First-principles data

crystal & symmetry & system & functional & remark & result \\
\hline
Zn$_{5}$PbS$_{4}$Te$_{2}$ & R3 & - & evGW0@r2SCAN & - & onset of strong absorption (10 per μm) 3.772 eV; reflectance at 589 nm 19.86 %; refractive index at 589 nm 2.608; extinction coefficient at 589 nm 0.000; refractive index at 193 nm 2.350; extinction coefficient at 193 nm 1.888 \\
Pb$_{3}$MgS$_{2}$Se$_{2}$ & R$\bar{3}$m & - & SevenNet-l3i5 (machine-learned potential) & without LO-TO splitting & top optical phonon 242 cm-1 \\
Cd$_{5}$OTe$_{4}$ & I$\bar{4}$m2 & at 2 GPa & hybrid DFT (HSE06) & - & computed smallest direct gap 1.407 eV \\
SnInAu & P4mm & at 4 GPa & DFT (PBEsol) & - & volume 21.3 Å³/atom \\
AlPd$_{3}$ & P6$_{3}$/mmc & - & HISS & - & density of states within about 0.2 eV of the Fermi level 0.239 states/eV per atom; elastic constant C11 222.9 GPa; elastic constant C12 149.2 GPa; elastic constant C13 137.9 GPa; elastic constant C33 277.1 GPa; elastic constant C44 -10.61 GPa \\
double perovskite NbAlSr$_{2}$O$_{6}$ & - & +1.5% biaxial strain in the (111) plane & HISS & doubtful: the result may have an error that comes from the set-up or the analysis & hole mass (harmonic mean over directions) 1.175 m_e \\
AlGa$_{3}$In$_{2}$As$_{6}$ & C222 & -1.5% biaxial strain in the (001) plane & evGW0@PBEsol & - & computed smallest direct gap 1.095 eV \\
ordered YTe$_{0.5}$S$_{0.5}$ & R$\bar{3}$m & - & DFT (PBEsol) & - & bulk modulus 82 GPa \\
Cs3MoO3Cl3 & R3 & - & DFT (r2SCAN) & - & computed band gap 3.68 eV \\
Sn$_{4}$PtIr$_{3}$Mn$_{4}$ & P$\bar{4}$3m & spins parallel & DFT (r2SCAN) & - & computed band gap 0.00 eV \\
ordered Pd$_{3}$In$_{0.5}$Al$_{0.25}$Ga$_{0.25}$ & I4/mmm & - & DFT (PBEsol) & - & density of states within about 0.4 eV of the Fermi level 0.761 states/eV per atom \\
Pd$_{4}$MnSc$_{5}$ & P4/mmm & - & DFT (PBEsol) & - & density of states within about 0.2 eV of the Fermi level 0.778 states/eV per atom; spin polarisation near the Fermi level -32.07 %; largest spin moment on one atom 1.391 μB \\
GaCoFeV & F$\bar{4}$3m & -0.8% uniaxial strain along [001] & WC & - & density of states within about 0.2 eV of the Fermi level 0.803 states/eV per atom; mean Fermi velocity 1.481 10⁵ m/s; spin polarisation near the Fermi level 82.70 %; largest spin moment on one atom 0.553 μB \\
RaAs$_{2}$O$_{6}$ & P$\bar{3}$1m & - & DFT (PBEsol) & without LO-TO splitting & top optical phonon 715 cm-1 \\
BiAg$_{2}$F$_{8}$ & C2/m & - & rev-vdW-DF2 & - & density 5.584 g/cm³; mean distance to the nearest neighbour 2.053 Å; lattice constant a 9.445 Å; lattice constant b 7.283 Å; lattice constant c 5.090 Å; β of the conventional cell 101.6 ° \\
Bi$_{2}$Ge$_{2}$S$_{7}$ & C2/m & - & DFT (r2SCAN) & doubtful: two programs disagree under PBEsol & hole mass (harmonic mean over directions) 0.568 m_e \\
Al$_{3}$Au$_{2}$IrHf$_{3}$ & P$\bar{6}$2m & at 8 GPa & PET-OMat-S (machine-learned potential) & - & volume 17.1 Å³/atom \\
Mg3Pd4Ga2 & P-3m1 & - & hybrid DFT (HSE06) & doubtful: it includes the strain energy of another functional's geometry & energy of formation -0.78 eV/atom \\
ScAg$_{2}$SbSe$_{4}$ & Cmme & - & PET-MAD-S 1.6 (machine-learned potential) & - & volume 23.0 Å³/atom \\
AlCoIrMn & P4/nmm & +2.4% uniaxial strain along [001], other dimensions held & DFT (PBEsol) & - & mean distance to the nearest neighbour 2.539 Å; shortest distance from Al to its first shell of neighbours 2.557 Å; longest distance from Al to its first shell of neighbours 2.577 Å \\
VMo3Se6Te2 & P3m1 & - & rev-vdW-DF2 & - & energy of formation -0.57 eV/atom \\
TiCaSeO$_{6}$ & P312 & - & SevenNet-l3i5 (machine-learned potential) & - & energy of formation -2.04 eV/atom \\
ordered BeHg$_{0.5}$Zn$_{0.5}$Te$_{0.5}$Se$_{1.5}$ & Cm & -1.6% biaxial strain in the (001) plane & DFT (r2SCAN) & - & hole mass (harmonic mean over directions) 0.342 m_e; energy relative to the unstrained cell 4.253 meV/atom; mean in-plane stress, positive in tension -1.853 GPa \\
Ni$_{3}$PtO$_{6}$ & R3 & - & DFT (PBEsol) & not the ground state & volume 9.5 Å³/atom \\